| crystal | symmetry | case | theory | remark | density of states within about 0.2 eV of the Fermi energy [states/eV per atom] |
|---|---|---|---|---|---|
| (110) YInN₂ surface | P4/mmm | slab thickness = 7.2 Å | DFT-PBE | doubtful | 0.078 |